First-principles data

We ran r2SCAN+rVV10//rev-vdW-DF2 on SiH₂I₂* → SiHI₂* + H* on the Ni-terminated (100) surface of δ-Ni₂Si (b < a < c setting) with 2.9 CH₂CHCH₂/nm² preadsorbed (slab cell with a surface area of 1.05 nm²) (remark: the same calculation in rev-vdW-DF2 missed its lab check on clean surfaces' barriers; the layer rearranges into a higher form than its reference, and a lower one may exist; it may split as it lands) and found that its reaction barrier measured from the adsorbed reactant is 0.10 eV. We ran harmonic transition-state theory on r2SCAN+rVV10//rev-vdW-DF2 on the conversion of adsorbed (CH₃)₂NNH₂ to adsorbed CH₃N(CH₂)NH₂ plus adsorbed hydrogen on Ru(0001) covered beforehand by 1.3 DMPD per nm² (1.59 nm² cell, dmpd: 2,4-dimethylpentadienyl) (remark: the same calculation in rev-vdW-DF2 missed its lab check on clean surfaces' barriers; may be too fast, as any rise to the separated fragments isn't counted) and found that its log10 of the forward rate constant in s⁻¹ at 200 °C is 7.4, its log10 of the forward rate constant in s⁻¹ at 300 °C is 8.3 and its log10 of the forward rate constant in s⁻¹ at 400 °C is 9.0. We ran harmonic transition-state theory on rev-vdW-DF2 on H loss from AlH(CH₃)₂* to give Al(CH₃)₂* and H* on the Al-terminated (110) facet of Al₃Ti already carrying 15.0 F adatoms per nm² (slab cell with a surface area of 1.4 nm²) (remark: this method missed its lab check on clean surfaces' barriers; the surface itself rearranges; an adsorbed state may be short-lived; the layer has a lower arrangement that the search missed; the saddle has no imaginary mode on a rigid slab; may include a further rebuilding of the surface) and found that its log10 of the forward rate constant in s⁻¹ at 200 °C is 10.5, its log10 of the forward rate constant in s⁻¹ at 300 °C is 10.9 and its log10 of the forward rate constant in s⁻¹ at 400 °C is 11.2. We ran rev-vdW-DF2 on an ordered monolayer of the sulfonic acid C18H38O3S (R-SO3H → RSO3* + H*, R = octadecyl, H* on a surface anion) on clean wurtzite ZnO(101̄0) (remark: not checked against measurements; a small difference, which magnifies errors) and found that its reaction energy per additional molecule as coverage goes from 2.39 to 2.98 nm⁻² (negative if favourable) is -4.2 eV and its reaction energy per additional molecule as coverage goes from 2.98 to 3.98 nm⁻² (negative if favourable) is -3.6 eV. When initially bare amorphous Al2O3, after adsorbing 14.4 HCl per nm² (1.11 nm² cell) is calculated with r2SCAN+rVV10 (remark: a rebuilt layer, which a real surface needn't reach; one patch of a glass that a learned potential made), the ⟨q_Bader⟩, added H, CN_O = 1 is 0.63 e and the average H-O distance for added H with 1 bonded O neighbors is 0.987 Å. When the splitting of the silicon–chlorine bond of Si(SiH₃)₃–Cl (a cluster mimicking silicon etched with a halogen) by OH⁻ in water (+1 explicit H2O, [etchant] = 1 M, direct attack, no adduct formed) is calculated with PBE0-D3(BJ)/SMD//B3LYP-D4 (remark: this method missed its lab check; no saddle was found, so a constrained structure stands in for it; with so few waters the separated reactants lie too high, so the etchant seems too reactive), the transition-state free energy relative to infinitely separated reactants at 25 °C (Si–O bond forms as Si–Cl bond breaks, with H transfer) is 33.4 kJ/mol. When gaseous In(C5Me5)Me (name: methyl(pentamethylcyclopentadienyl)indium) is calculated with G0W0@ωB97X-D3(BJ)//ωB97X-D3(BJ) (remark: not checked against measurements), the ionisation energy of occupied level 25, counted from the highest, degenerate levels grouped is 26.5 eV. When an extra C atom in amorphous Ta50C25N25 (mean over cells, without zero-point energy) is calculated with r2SCAN (remark: not checked against measurements; one hop may have a higher saddle; exchange with the host's own atoms wasn't searched, and may be easier; for H in metallic glasses such barriers are mostly above the measured ones; a learned potential made the glass), the E_P per atom, from diamond is 2.91 eV. We ran r2SCAN on Ca on Ga's site with added H near the interface of Al2O3 on GaN(0001) (Ga-face GaN(0001)/Al₂O₃, interface no. 1, 3.3 Å on the GaN side) (remark: one site in one model; its depth differs with its charge; this method missed its lab check) and found that its N-H bond distance, charge state 0 is 1.030 Å, its harmonic wavenumber of the N-H stretching vibration for charge state 0 is 3213 cm⁻¹, its anharmonic N–H stretching frequency, charge state 0 is 3010 cm⁻¹, its harmonic N–D stretching frequency, charge state 0 is 2347 cm⁻¹ and its anharmonic N–D stretching-mode wavenumber (q = 0) is 2239 cm⁻¹. We ran RPBE//r2SCAN+rVV10 on the reaction O-H* + Ti(NMe2)4 → O-Ti(NMe2)3* + HNMe2 (first ligand exchange) on hydroxylated bixbyite Y2O3(111), with 3.1 bridging OH per nm² (1.94 nm² cell) (remark: not checked against measurements; other bonds change too) and found that its reactant adsorption energy (negative if bound) is 0.75 eV. When interstitial C near the interface of amorphous SiO2 on amorphous InGaZnO4 (1.4 Å into the amorphous InGaZnO4 from interface 2, bonded to 1 Ga + 2 O at charge +2, bonded to 2 O + 1 Zn at charge 0, Fermi level at the VBM of amorphous InGaZnO4, against graphite) is calculated with HSE06 (remark: one site in one model; includes a wider rearrangement of the stack; not checked against measurements), the defect formation energy in charge state +1 is 0.50 eV. We ran optB86b-vdW on a bilayer of GaSe-type GaInSe2 (Se-In-Ga-Se from the bottom) on ZrSe2 sliding from AbC AccA to AbC BaaB stacking (site order bottom to top, uppercase = anion, coherently strained layers) (remark: not checked against measurements; sensitive to the choice of valence shells) and found that its interlayer binding energy (in AbC AccA stacking) is 20.80 meV/Å², its per-cell sliding energy barrier out of AbC AccA stacking is 23.20 meV per unit cell, its area-normalised sliding barrier out of AbC AccA stacking is 1.830 meV Å⁻², its sliding barrier out of AbC BaaB stacking is 6.32 meV per unit cell and its critical interlayer shear stress to slide out of AbC AccA stacking is 350 MPa. We ran r2SCAN+rVV10 on aniline adsorbed on hydroxylated tetragonal SrTiO3(001), SrO-ended, with 3.3 OH that bridge two Sr and 3.3 lattice OH per nm² (not dissociated, surface concentration 0.83E14 cm-2) (remark: not checked against measurements; the real surface's reconstruction is left out; the surface is metastable, as it has a lower form; a bond of the surface opens) and found that its E_ads (negative for stable adsorption) is -1.13 eV. We ran r2SCAN ΔSCF on r2SCAN+rVV10 geometries on a C atom (bonded to H and 2 C; one of 3 alike) of intact adsorbed pyridine on Cl:Si₀.₅Ge₀.₅(100)-(2×1) with both atoms of every dimer singly Cl-terminated (θ = 0.82 nm⁻²) (remark: not checked against measurements; one random arrangement of the alloy; a bond of the surface opens) and found that its initial-state part of the C 1s shift (relative to C bonded to H and 2 C in gaseous pyridine, a mean over 3 such atoms) is 2.21 eV. We ran r2SCAN on HSE06 geometries on a bismuth substitutional paired with a lattice vacancy in diamond-cubic germanium (at the measured lattice, charge 0, spin 1/2, about Cs symmetry, nucleus: Ge with 3 Ge at 2.44 to 2.45 Å and 1 Bi at 2.76 Å, 4.58 Å from the atom with the most spin, mean of 2 alike) (remark: probably depends on the cell's size; sensitive to the k-mesh) and found that its Voronoi spin population of the atom is 0.035 electrons. When a C atom (in C12H21O5Ti; bonded to O and 3 C; one of 2 alike) of the adsorbed product of the step O-Ti(C5Me5)(OMe)2* + O3 → O-Ti(OMe)2(C5Me5O3)* (earlier: Ti(C5Me5)(OMe)3 binds at O-H and loses OMe as MeOH) on α-cristobalite SiO₂(101) surface with 4.9 single silanol groups per nm² (θ = 0.61 nm⁻²) is calculated with r2SCAN ΔSCF on r2SCAN+rVV10 geometries (remark: its lab check passed, but had no case like this; the product may have lower forms), the binding energy E_b of the carbon 1s level with respect to the vacuum level of the surface without adsorbates (calibrated to one measured line) is 291.90 eV.